Calculated properties

r2SCAN + SOC + Boltzmann transport with a constant mean free path run on alpha-zirconium [P63/mmc], geometry optimized at the r²SCAN level (remark: the same calculation in r2SCAN missed its lab check) finished: ordinary low-field Hall coefficient R_H for B ∥ a at 295 K (negative for electrons) = -2.88 ×10⁻¹⁰ m³/C, initial slope dρ_H/dB of the ordinary Hall resistivity at 295 K for B ∥ c (negative if electron-like) = 1.00 ×10⁻¹⁰ m³/C, ordinary Hall effect (OHE) coefficient averaged over orientations at 295 K (weak field, negative for electrons) = -1.59 ×10⁻¹⁰ m³/C
LAK + Boltzmann transport with a constant mean free path run on Lu3Ru2Ge3 [Cmcm], r2SCAN structure, axes a < b < c (remark: the same calculation in r2SCAN missed its lab check; so anisotropic that a polycrystal's value can lie far from the mean) finished: ordinary low-field Hall coefficient R_H for B ∥ a at 295 K (negative for electrons) = 3.50 ×10⁻¹⁰ m³/C, low-field Hall coefficient R_0 for H ∥ b at T = 295 K = 7.01 ×10⁻¹⁰ m³/C, initial slope dρ_H/dB of the ordinary Hall resistivity at 295 K for B ∥ c (negative if electron-like) = 8.55 ×10⁻¹⁰ m³/C, ordinary Hall effect (OHE) coefficient averaged over orientations at 295 K (weak field, negative for electrons) = 6.35 ×10⁻¹⁰ m³/C